Simulation summary

1. Ge(100)-(2×1) with 0.5 ML SH and 0.5 ML H (one of each on every dimer, SH all on one side of the row), band of the Ge-S stretch of SH bonded to Ge (2 modes per cell) at the reacting site before the step S-H* + HfCl4 → S-HfCl3* + HCl, 1.3 nm² per periodic cell: DFT (PBEsol) (remark: not checked against measurements) infrared intensity (per cell, field normal to the surface) 8.2 km/mol
2. wurtzite ZnO (P63mc), Ag on Zn's site next to interstitial H, charge +1, spin 1/2, about Cs symmetry, nucleus: Zn with 4 O at 1.94 to 2.01 Å, 3.03 Å from the atom with the most spin, mean of 2 alike: r2SCAN on HSE06 geometries (remark: sensitive to the k-mesh; the isotropic part lacks core polarization) isotropic ⁶⁷Zn hyperfine coupling a -7.83 MHz, axial ⁶⁷Zn hyperfine coupling b (A∥ = a + 2b) 1.27 MHz
3. missing O atom with Se added, near the boundary of amorphous SiO2 on amorphous InGaZnO4, 1.3 angstroms inside the InGaZnO4 (amorphous) from interface 1: TASK (remark: one site in one model; the glass itself may hold the carrier; includes a wider rearrangement of the stack; an unsure charge correction; the same calculation in HSE06 missed its lab check) transition level above valence band of amorphous InGaZnO4 (+4/+2) 0.95 eV, transition level above valence band of amorphous InGaZnO4 (+4/0) 0.99 eV
4. Fe on W's site beside O on Se's site in free-standing monolayer 2H-WSe2: rev-vdW-DF2 most stable charge with Fermi level in mid gap 0.00 e
5. low-density amorphous InGaZnO4 (5.24 g/cm³), Ga atom (bonded to 4 O; 3.80 Å from the defect) at an O vacancy with one H 2.3 Å away (charge +1; as H on metal; the missing O was bonded to 1 In, 1 Ga and 1 Zn; the metals nearest to the vacant site are In at 2.1 Å, Zn at 2.4 Å, Ga at 3.3 Å, In at 3.5 Å and Zn at 3.7 Å): r2SCAN meta-GGA (remark: not checked against measurements; a learned potential made the glass; includes a lasting rearrangement of the glass; without the cell's charged background, about 0.2 eV higher per unit of positive charge; with the core hole its sign may differ) initial-state Ga 1s binding-energy shift (relative to its element's mean in the defect-free film) 0.15 eV, initial-state Ga 1s binding-energy shift (relative to the same atom without the defect) 0.06 eV
6. orthorhombic RhSi (rhodium monosilicide) (No. 62), Ru at the Si position: optB86b-vdW on r2SCAN geometries (remark: not checked against measurements) solution energy (against bulk Ru and bulk Si) 3.84 eV
7. Y3Al5O12 garnet, Ca at the Y position, Δμ_i = 0 for all elements, relative to the elemental phases: r2SCAN with HSE06 band edges (remark: not checked against measurements) formation energy with Fermi level in mid gap 2.47 eV, most stable charge with Fermi level in mid gap -1 e
8. reaction AlCl3* → AlCl2* + Cl* on Al-terminated RuAl(100) precovered with 1.9 chd per nm², 1.61 nm² cell, chd: 1,3-cyclohexadiene: optB88-vdW//rev-vdW-DF2 (remark: the same calculation in rev-vdW-DF2 missed its lab check on clean surfaces' barriers; the saddle has no imaginary mode on a rigid slab) activation barrier from the adsorbed reactant 0.58 eV, energy of the transition state relative to the gas-phase reactant -2.18 eV
9. elementary step AlHCl* → AlCl* + H* on the Al/Cu-terminated θ-CuAl2(101) surface: harmonic transition-state theory on optB88-vdW//rev-vdW-DF2 (remark: the same calculation in rev-vdW-DF2 missed its lab check on barriers) log10 of the forward rate constant in s⁻¹ (200 °C) 9.3, log10 of the forward rate constant in s⁻¹ (300 °C) 10.0, log10 of the forward rate constant in s⁻¹ (400 °C) 10.5, log10 of the backward rate constant in s⁻¹ (300 °C, per site at unit coverages) 9.1
10. GaAlAs2 (space group P-4m2) in which Si replaces 6.25% of the Ga atoms (6.8×10²⁰ cm⁻³), ordered alloy supercell, periodic charge-neutral doping, pristine r2SCAN lattice constants, SOC not included: HSE06 on r2SCAN geometries (remark: not checked against measurements) band velocity relative to the undoped band's (corrected for the array's band folding, at the Fermi surface) 0.99, spectral weight kept by the unfolded band (at the Fermi surface) 90 %, share of the band on Si (at the Fermi surface) 7.2 %, share of the band on the replaced atom before doping (at the Fermi surface) 3.0 %
11. isolated Na atom on suspended defect-free single-layer 2H-WSe2, strained 4% biaxially in tension, at the energy maximum along the penetration reaction coordinate: r2SCAN+rVV10 deformation energy of the sheet 4.20 eV
12. hydroxylated α-quartz SiO2(0001) (9.7 geminal silanols/nm²), etch step (*O)SiF3 + FNO(g) → *ONO + SiF4(g) (FNO breaking the last Si-O back bond; once the site has reacted with 1 HF), A_cell = 1.44 nm²: HSE06-D3(BJ)//r2SCAN+rVV10 computed gap of the thin slab with its surface states (before the step) 7.45 eV, highest occupied level of the slab (before the step, relative to vacuum) -9.12 eV, lowest unoccupied level of the slab (before the step, relative to vacuum) -1.67 eV, computed gap of the thin slab with its surface states (after the step, with any gaseous product gone) 5.03 eV, highest occupied level of the slab (after the step, with any gaseous product gone, relative to vacuum) -8.66 eV, lowest unoccupied level of the slab (after the step, with any gaseous product gone, relative to vacuum) -3.62 eV
13. cubic TaC (tantalum monocarbide) (No. 225), freestanding 0.22-nm-thick (100)-oriented thin film, 1 atom thick, at 300 K, current in the [011] direction: PBEsol on rescaled r2SCAN geometries (remark: not checked against measurements) ballistic conductance per width (Fermi level shifted by -0.2 eV) 2.35 G₀/nm, ballistic conductance per width (Fermi level shifted by -0.1 eV) 2.30 G₀/nm, ballistic conductance per width (Fermi level shifted by +0.1 eV) 2.62 G₀/nm, ballistic conductance per width (Fermi level shifted by +0.2 eV) 2.83 G₀/nm
14. beta-gallia, S at the O position, charge +3, spin 1/2, on the O site with 3 Ga at a mean 1.91 Å, about C1 symmetry, nucleus: S with 1 O at 1.58 Å and 2 Ga at 2.36 to 2.51 Å, part of the defect and with the most spin: HSE06 hybrid DFT (remark: this charge is never the stable one) quadrupole coupling eQVzz/h of ³³S 43.3 MHz, field-gradient asymmetry η 0.68, net spin on the atom (in its Voronoi cell) 0.591 electrons, net s spin on the atom (in its PAW sphere) 0.015 electrons, net p spin on the atom (in its PAW sphere) 0.389 electrons, net d spin on the atom (in its PAW sphere) 0.006 electrons
15. HfZrO4 (hafnium zirconate) (No. 7), complex of Sc at the Hf position and Si at the Hf position, polar orthorhombic phase, Hf and Zr in alternate (001) planes, charge 0, spin 1/2, about C1 symmetry, nucleus: O with 1 Si at 1.76 Å, 1 Zr at 2.50 Å and 1 Sc at 2.80 Å, with the most spin: DD-PBE0 on HSE06 geometries (remark: a lower, rearranged state exists) isotropic ¹⁷O hyperfine coupling a -45.0 MHz, axial ¹⁷O hyperfine coupling b (A∥ = a + 2b) -112 MHz, quadrupole coupling eQVzz/h of ¹⁷O -10.9 MHz, net spin on the atom (in its Voronoi cell) 0.713 electrons
16. ferroelectric o-phase (Pca21) Hf0.5Zr0.5O2 (111) layer between two grounded Ru (0001) contacts, 6 cation planes thick, ordered alloy, hcp Ru strained to fit the film, abrupt single-domain model, polarization counted from cubic fluorite, polarized from bottom to top, with one added O atom just under cation plane 3 from the bottom (by its place in the cubic fluorite), one per 45 Å², neutral cell: r2SCAN+rVV10 (remark: not checked against measurements; the defect may be spread over several sites) number of electrons that the defect gives the bottom electrode's own atoms (Bader) -0.71, number of electrons that the defect gives the top electrode's own atoms (Bader) -0.05, Bader charge of the added O -1.32 e